Calculated properties

Substitutional F (F_Cu) in the off-centre configuration in CuAl2 in I4/mcm was studied in DFT-r2SCAN (remark: not checked against measurements), where its formation energy relative to the most stable F site in the extreme Cu-rich limit, where a native defect has zero formation energy equals 1.60 eV, its formation energy relative to the most stable F site in the extreme Al-rich limit, where a native defect has zero formation energy equals 0.71 eV and its ΔEf relative to the most stable F site (midpoint chemical potentials) equals 1.15 eV.
Within DFT-r2SCAN, the F interstitial (F_i) in RuSi in Pm-3m (remark: not checked against measurements; a host atom left its site as it relaxed) is found to have a formation energy relative to the most stable F site in the extreme Ru-rich limit, where a native defect has zero formation energy of 2.63 eV, a formation energy relative to the most stable F site in the extreme Si-rich limit, where a native defect has zero formation energy of 2.72 eV and a ΔEf relative to the most stable F site (midpoint chemical potentials) of 2.35 eV.